First-principles data

compound; space group; case; method; intragrain lattice thermal conductivity along a for a grain size of 100 nm [W/m-K]; single-grain lattice thermal conductivity κl (b axis, 100 nm grain) [W/m-K]; phonon thermal conductivity in the c direction inside one 100 nm grain [W/m-K]
Ba2EuTaO6; R-3; at 300 K; r²SCAN; 1.4; 1.4; 1.5
tetragonal MgO6Sr2W; -; at 300 K; r²SCAN; 1.8; 1.8; 2.2
Mo3O12Y2; Pba2, orthorhombic; at 300 K; r²SCAN; 1.0; 1.1; 0.96
O4SnTi; I41md, tetragonal; at 300 K; r²SCAN; 3.0; 3.0; 3.0